First-principles data

Formula	Space group	Theory	Result
F₉O₃V₄	P1, triclinic	r²SCAN+U	nearest neighbours (V–O) 1.63 Å; nearest neighbours (V–F) 1.90 Å
CoMn₄N₂Zn	P-6m2, hexagonal	r2SCAN	nearest neighbours (Mn–N) 2.00 Å; nearest neighbours (Mn–Co) 2.55 Å; nearest neighbours (Mn–Zn) 2.70 Å
Ce₃Cs₃PaSe₈	R-3m, rhombohedral	r²SCAN+rVV10	nearest neighbours (Pa–Se) 2.88 Å; nearest neighbours (Ce–Se) 2.98 Å; nearest neighbours (Cs–Se) 3.62 Å
C₁₄H₁₃N₃O₄S₂	P-1, triclinic	r²SCAN+rVV10	nearest neighbours (O–S) 1.44 Å; nearest neighbours (C–S) 1.73 Å
Y3Rh7As4	C2/m	r2SCAN	nearest neighbours (Rh–As) 2.45 Å; nearest neighbours (Y–As) 2.88 Å; nearest neighbours (Y–Rh) 2.91 Å
Rb2YPuO6	Fm-3m	r2SCAN	nearest neighbours (Pu–O) 2.01 Å; nearest neighbours (Y–O) 2.27 Å; nearest neighbours (Rb–O) 3.03 Å
BiCmI₆	C2, monoclinic	r²SCAN+rVV10	nearest neighbours (Bi–I) 3.08 Å; nearest neighbours (Cm–I) 3.08 Å
Sr2Zn3Al2	C2/m	r2SCAN	nearest neighbours (Zn–Zn) 2.63 Å; nearest neighbours (Zn–Al) 2.65 Å; nearest neighbours (Sr–Zn) 3.19 Å
Cl₆NaRb₂Ti	Immm, orthorhombic	r²SCAN+U+rVV10	nearest neighbours (Ti–Cl) 2.42 Å; nearest neighbours (Na–Cl) 2.67 Å; nearest neighbours (Rb–Cl) 3.58 Å
Ti4NbIr3	Pmmm	r2SCAN	nearest neighbours (Ti–Ir) 2.65 Å; nearest neighbours (Ti–Nb) 2.70 Å
Bi₂GeTi₆	P-62m, hexagonal	r2SCAN	nearest neighbours (Ti–Ge) 2.53 Å; nearest neighbours (Ti–Bi) 2.82 Å
Rb2Ag2ZrTeS3	P1	r²SCAN+rVV10	nearest neighbours (Zr–S) 2.41 Å; nearest neighbours (Ag–S) 2.56 Å; nearest neighbours (Zr–Te) 2.78 Å; nearest neighbours (Rb–S) 3.48 Å